formula, case, functional, remark, fragmentation energy into adsorbed clusters of 4 and 2 atoms [eV]
a 6-atom Ir cluster on α-cristobalite SiO2(101) with 4.9 Cl per nm², "lowest form found, unreacted with the surface", r²SCAN+rVV10, this method missed its lab check; includes a change of depth between the clusters; rests on an intact structure that is metastable against reacting with the surface, 4.74